baddeleyite-type HfO2, Re-for-Hf substitution (ReHf), net spin moment: 1 μB for charge -2, 0 μB for charge -3, metastable defect configuration for charge -2
functional: DFT (r2SCAN)
remark: one charge is never the lowest (negative U); such energies were too low in their lab check
vertical optical ionization energy, electron to the conduction band, initial charge state -3: 1.37 eV